Formula & Symmetry & Case & Method & Calculated HOMO-LUMO gap [eV] \\
\hline
Sb6SeTe8 & Cm & neutral Se-on-Te antisite (site 4 of 5), 30-atom cell & PBE+D3(BJ) & 0.083 \\